We ran vdW-DF2 on a Bi atom occupying a Co lattice site in monoclinic SnCoLi₂S₄ (space group Pc) (substituted fraction x = 1/4) and found that its net spin moment of the cell is 8 μB and its largest spin moment on one atom is 2.205 μB.